| Crystal | Symmetry | System | measured | Functional | Remark | Result |
|---|---|---|---|---|---|---|
| monoclinic Ge3Si | Cm, #8 | neutral vacancy on the Ge sublattice (site 8 of 9), calculated in a cell of 36 atoms | - | DFT (PBEsol) | - | average outward relaxation of the first-neighbor shell around the defect -0.298 Å; largest displacement of a host atom 0.362 Å |
| In2S3 | R-3c | neutral S vacancy, 30-atom cell | undoped In2S3 (β, I41/amd): band gap = 2.0 eV (direct) | HSE06@PBE | doubtful | theoretical maximum gap around the Fermi energy 1.328 eV; theoretical occupied-unoccupied gap 1.328 eV |